Simulation summary

HSE06+D3(BJ) run on GaNi3Te2, 2D sheet, two layers, turned 180°, Te over Te finished: work function φ = 4.51 eV
rev-vdW-DF2 run on Ni2SnTe2, 2D sheet finished: work function φ = 5.13 eV
mBEEF run on InSb2Se, 2D sheet, two layers, parallel, Sb over Sb (remark: doubtful) finished: work function φ = 5.52 eV
HSE06+D3(BJ) run on AsSe3Sn, 2D sheet finished: work function φ = 5.19 eV
DFT-LDA run on CNbSe2Ta, 2D sheet, two layers, turned 180°, Se over C (remark: doubtful) finished: work function φ = 5.28 eV
mTASK run on MnSeTe, sheet, two layers, parallel, Se over Te (remark: doubtful) finished: work function φ = 4.61 eV
HSEsol run on Se2Ta, 2D sheet, two layers, turned 180°, Se over Se finished: work function φ = 4.82 eV